Simulation summary

* monoclinic Zr₂TiSe₆ (zirconium titanium selenide) (C2/m, no. 12): DFT (LDA) (remark: doubtful: it includes the strain energy of another functional's geometry) heat of formation -1.23 eV per atom
* trigonal Hf₄ZrS₆Se₄ (P3m1, no. 156): r2SCAN+D3(BJ) heat of formation -1.76 eV per atom
* trigonal intermetallic La₂Cu (P3̄m1, no. 164): DFT (r2SCAN) heat of formation 0.07 eV per atom
* monoclinic K₂CdBrCl₃ (Cm, no. 8): PET-OMAD-S (machine-learned potential) heat of formation -1.58 eV per atom
* rhombohedral intermetallic Sr₂ZnAl (R3m, no. 160): hybrid DFT (HSE06) (remark: doubtful: it includes the strain energy of another functional's geometry) heat of formation -0.18 eV per atom
* monoclinic ScIn₂AlN₄ (scandium indium aluminum nitride) (P2/m, no. 10): hybrid DFT (HSE06) (remark: doubtful: it includes the strain energy of another functional's geometry) heat of formation -0.63 eV per atom
* tetragonal Hg₂SnSiP₄ (I4̄, no. 82): PET-OMat-S (machine-learned potential) heat of formation -0.01 eV per atom
* Cu2SiS3 (Imm2): DFT (r2SCAN) heat of formation -0.56 eV per atom
* tetragonal intermetallic Ba₂AuAl₇ (P4̄m2, no. 115): DFT (PBEsol) heat of formation -0.33 eV per atom
* WMoRh2 (Pmm2): AM05 (remark: doubtful: it includes the strain energy of another functional's geometry) heat of formation -0.20 eV per atom
* rhombohedral InBPSb (R3m, no. 160): DFT (LDA) heat of formation 0.21 eV per atom
* cubic intermetallic Au₄In₇Pd (P4̄3m, no. 215): hybrid DFT (HSE06) heat of formation -0.24 eV per atom
* hexagonal Ti₄AlO₂S (P6̄m2, no. 187): MACE-MPA-0 (machine-learned potential) (remark: doubtful: it relaxed to a cell whose proportions differ from the given one's by over 8%) heat of formation -1.67 eV per atom
* tetragonal intermetallic CaAuZn₂Sn (I4mm, no. 107): PET-MAD-S 1.6 (machine-learned potential) heat of formation -0.45 eV per atom
* orthorhombic intermetallic ZrZn₅ (Cmmm, no. 65): DFT (r2SCAN) heat of formation -0.19 eV per atom
* rhombohedral Ga₃Al₂N₃As₂ (R3m, no. 160): PET-OMAD-S (machine-learned potential) heat of formation -0.38 eV per atom
* tetragonal intermetallic ZrRh₂Ga (I4/mmm, no. 139): PET-OMat-S (machine-learned potential) heat of formation -0.87 eV per atom
* tetragonal Mg₂CdO₃ (magnesium cadmium oxide) (P4₂/mmc, no. 131): DFT (PBEsol) heat of formation -2.03 eV per atom
* tetragonal intermetallic Mg₃PtPd₂ (P4/mmm, no. 123): MACE-MPA-0 (machine-learned potential) (remark: doubtful: it relaxed to a cell whose proportions differ from the given one's by over 8%) heat of formation -0.78 eV per atom
* rhombohedral TiTeHBr (R3m, no. 160): r2SCAN+D3(BJ)-ATM+SOC heat of formation -0.93 eV per atom
* hexagonal NaZnAs (sodium zinc arsenide) (P6̄m2, no. 187): DFT (PBEsol) heat of formation -0.34 eV per atom
* monoclinic GeSiO₄ (Cc, no. 9): DFT (PBEsol) heat of formation -2.23 eV per atom
* orthorhombic BaPb₂S₃ (barium lead sulfide) (Immm, no. 71): optPBE-vdW (remark: doubtful: it includes the strain energy of another functional's geometry) heat of formation -1.24 eV per atom
* rhombohedral Sr₃CaN₂Br₂ (R3̄m, no. 166): SevenNet-0 (machine-learned potential) heat of formation -1.31 eV per atom
* tetragonal CaAg₂InS₄ (calcium silver indium sulfide) (I4̄2m, no. 121): BEEF-vdW heat of formation -0.76 eV per atom
* monoclinic Cd₃Zn₃S₂Te₄ (Cm, no. 8): MACE-MPA-0 (machine-learned potential) heat of formation -0.51 eV per atom
* tetragonal W₈Al₃B (tungsten aluminum boride) (P422, no. 89): DFT (r2SCAN) heat of formation 0.11 eV per atom
* scheelite-type BaWO₄: optPBE-vdW heat of formation -2.90 eV per atom [lab value: formation enthalpy -402 kcal/mol (298 K)]
* monoclinic Sc₂NbVO₇ (scandium niobium vanadium oxide) (Cm, no. 8): LAK (remark: doubtful: it includes the strain energy of another functional's geometry) heat of formation -3.28 eV per atom
* HfTi3C2As2 (P3m1): DFT (PBEsol) heat of formation -0.98 eV per atom
* rhombohedral CsPbBr₃ (cesium lead bromide) (R3̄c, no. 167): optB88-vdW (remark: doubtful: it includes the strain energy of another functional's geometry) heat of formation -1.60 eV per atom
* Ti3S2Se2Te2 (P3m1): DFT (LDA) heat of formation -1.12 eV per atom